Computed values

compound	space group	functional	formation energy [eV per atom]	measured
Ni₂B	I4/mcm	r2SCAN meta-GGA	-0.29	formation enthalpy = -63.8 kJ/mol, or -0.22 eV/atom (tetragonal, 298 K)
ScOF	Imma	HSE06 hybrid DFT	-3.83	-